Simulation summary

formula & symmetry & case & functional & typical distance from Sn to the nearest Sn [Å] & typical distance from Sn to the nearest Ta [Å] & typical distance from Ta to the nearest Ta [Å] \\
\hline
Ta & Im$\bar{3}$m & randomly placed Sn atoms on Ta sites, 3.0 for every 100 atomic sites of the perfect crystal & PBEsol & 4.77 & 2.89 & 2.81 \\